Simulation summary

| compound | symmetry | method | remark | bulk over shear modulus | longitudinal sound speed [km/s] | transverse sound speed [km/s] | mean sound speed [km/s] | Debye temperature [K] | minimum lattice thermal conductivity [W/(m K)] | experimental value |
|---|---|---|---|---|---|---|---|---|---|---|
| La2FeGa10 | I4/mmm, #139 | r2SCAN meta-GGA | metallic, and in good metals electrons carry most of the heat | 2.27 | 4.26 | 2.24 | 2.51 | 278 | 0.68 | - |
| CaTiO3 | Imma, #74 | r2SCAN meta-GGA | - | 1.84 | 9.07 | 5.09 | 5.67 | 754 | 2.1 | CaTiO3 (perovskite, Pnma): longitudinal speed of sound = 8.84 km/s (isotropic aggregate value), transverse speed of sound = 5.07 km/s (isotropic aggregate value), Debye temperature = 750 K (from elastic constants, from room-temperature mean sound velocity) |
| K4CaNp3O12 | Im-3m, #229 | r2SCAN meta-GGA | - | 1.87 | 5.57 | 3.11 | 3.46 | 413 | 1.1 | - |
| CaTiAs2 | R-3m, #166 | r2SCAN meta-GGA | metallic, and in good metals electrons carry most of the heat | 1.63 | 5.52 | 3.21 | 3.56 | 383 | 0.87 | - |
| Pd5Sn | C2/m | r2SCAN meta-GGA | metallic, and in good metals electrons carry most of the heat | 3.82 | 4.51 | 1.99 | 2.24 | 267 | 0.76 | - |
| C7H12O10PbS | P-1, #2 | r2SCAN+rVV10 | - | 2.78 | 4.11 | 2.03 | 2.28 | 320 | 1.0 | - |
| ScFeIr | Imma, #74 | r2SCAN meta-GGA | metallic, and in good metals electrons carry most of the heat | 2.20 | 5.15 | 2.74 | 3.06 | 364 | 0.95 | - |
| SrPtSn2 | P2_1/m, #11 | r2SCAN meta-GGA | metallic, and in good metals electrons carry most of the heat | 2.68 | 3.55 | 1.77 | 1.99 | 199 | 0.45 | - |